Ti5In (010) (space group Amm2, No. 38), 7.3 Å film by DFT (LDA) → density of states within about 0.2 eV of the Fermi level 1.581 states/eV per atom
CaRuP (space group P4/nmm), (100) surface, 12.1 Å film by AM05 → density of states within about 0.2 eV of the Fermi level 0.666 states/eV per atom
Zr3IrGa5 (space group P-62m), (10-10) surface, 23.0 Å film by HISS → density of states within about 0.2 eV of the Fermi level 0.254 states/eV per atom
LaNb2Al4 (space group I4/mmm, No. 139) by DFT-PBEsol → density of states within about 0.2 eV of the Fermi level 0.798 states/eV per atom, shear modulus (Hill average) 57.52 GPa, Young's modulus (Hill average) 146.5 GPa, elastic constant C11 191.2 GPa, elastic constant C12 78.39 GPa, elastic constant C13 70.23 GPa
Sc2MoGa5 (100) (space group I4mm, No. 107), 15.3 Å film by vdW-DF-C09 → density of states within about 0.2 eV of the Fermi level 0.529 states/eV per atom
Mg7In2 (10-10) (space group P-31m, No. 162), 9.5 Å film by DFT (r2SCAN) → density of states within about 0.2 eV of the Fermi level 0.507 states/eV per atom
NbO2 (space group P-1, No. 2) by DFT-PBEsol → density of states within about 0.2 eV of the Fermi level 0.262 states/eV per atom
Ti5CrN6 (010) (space group C2/m, No. 12), 4.4 Å film by DFT (r2SCAN) (remark: not the ground state) → density of states within about 0.2 eV of the Fermi level 0.392 states/eV per atom, largest spin moment on one atom 2.173 μB
CaLaIrCu (space group Amm2, No. 38) by DFT (r2SCAN) → density of states within about 0.2 eV of the Fermi level 0.536 states/eV per atom, mean Fermi velocity 4.211 10⁵ m/s
YCuAs2 (100) (space group I4/mmm, No. 139), 3.9 Å film by GAM → density of states within about 0.2 eV of the Fermi level 0.284 states/eV per atom
Y4ScAs5 (space group I4/m, No. 87) by r²SCAN+SOC → density of states within about 0.2 eV of the Fermi level 0.086 states/eV per atom
LaIr2GeSi (100) (space group I4mm, No. 107), 16.5 Å film by vdW-DF3-opt2 → density of states within about 0.2 eV of the Fermi level 0.476 states/eV per atom
Cd4SSe3 (010) (space group C2/m, No. 12), 5.9 Å film by hybrid DFT (HSE06) → density of states within about 0.2 eV of the Fermi level 0.194 states/eV per atom
YPt2Ge (11-20) (space group P6_3/mmc, No. 194), 10.8 Å film by hybrid DFT (HSE06) → density of states within about 0.2 eV of the Fermi level 0.367 states/eV per atom
Sc4PdZnGa2 (11-20) (space group R-3m, No. 166), 7.0 Å film by DFT (r2SCAN) → density of states within about 0.2 eV of the Fermi level 0.730 states/eV per atom
CaFeC, (100)-oriented film, about 12 Å thick (on the ordered crystal's own axes), with Sr for the outermost Ca by v2-sregTM → density of states within about 0.2 eV of the Fermi level 0.550 states/eV per atom